formula; symmetry; theory; result
LaNi2Si2; I4/mmm; r2SCAN meta-GGA; resistivity times mean free path along worst axis 12.2 ×10⁻¹⁶ Ω m²
monoclinic In3ZnLa2; No. 8; r2SCAN meta-GGA; "resistivity times mean free path along worst axis 44.3 ×10⁻¹⁶ Ω m²; spin polarisation of current 39 %"
hexagonal SnCo3Sc2; No. 194; r2SCAN meta-GGA; "resistivity times mean free path along worst axis 29.3 ×10⁻¹⁶ Ω m²; spin polarisation of current 21 %"
tetragonal In2Au2PdMg5; No. 127; r2SCAN meta-GGA; resistivity times mean free path along worst axis 15.2 ×10⁻¹⁶ Ω m²
orthorhombic Ga2RuCa; No. 62; r2SCAN meta-GGA; resistivity times mean free path along worst axis 41.5 ×10⁻¹⁶ Ω m²
MgAg9Al2; P4/mmm; r2SCAN meta-GGA; resistivity times mean free path along worst axis 11.8 ×10⁻¹⁶ Ω m²
monoclinic Pt8SrP2; No. 12; r2SCAN meta-GGA; resistivity times mean free path along worst axis 26.9 ×10⁻¹⁶ Ω m²
monoclinic NbTa2TiC4; No. 10; r2SCAN meta-GGA; resistivity times mean free path along worst axis 9.51 ×10⁻¹⁶ Ω m²
HfTi2; Cmcm; r2SCAN meta-GGA; resistivity times mean free path along worst axis 30.2 ×10⁻¹⁶ Ω m²
SrLaAl; P63/mmc; r2SCAN meta-GGA; resistivity times mean free path along worst axis 129 ×10⁻¹⁶ Ω m²
tetragonal AgCa2Ge; No. 123; r2SCAN meta-GGA; resistivity times mean free path along worst axis 34.3 ×10⁻¹⁶ Ω m²
tetragonal Zn2AgMg5; No. 140; r2SCAN meta-GGA; resistivity times mean free path along worst axis 16.5 ×10⁻¹⁶ Ω m²
YbNiIn4; Cmcm; r2SCAN meta-GGA; resistivity times mean free path along worst axis 24.6 ×10⁻¹⁶ Ω m²
AlHf3N2; P63/mmc; r2SCAN meta-GGA; resistivity times mean free path along worst axis 35.6 ×10⁻¹⁶ Ω m²
tetragonal Ga10AgLa2; No. 139; r2SCAN meta-GGA; resistivity times mean free path along worst axis 86.9 ×10⁻¹⁶ Ω m²
monoclinic Ti4Sc2Si3N3; No. 15; r2SCAN meta-GGA; resistivity times mean free path along worst axis 30.9 ×10⁻¹⁶ Ω m²